2H-aluminium nitride, Zn–vacancy defect pair (Zn_Al–V_Al), charge state 0, S = 1, approximately Cs symmetry / DD-PBE0 on HSE06 geometries (remark: the ground state is unsure; may be spin-contaminated) / total spin population on the Al atoms 0.02 electrons / total spin population on the N atoms 1.99 electrons / total spin population on the Zn atoms -0.01 electrons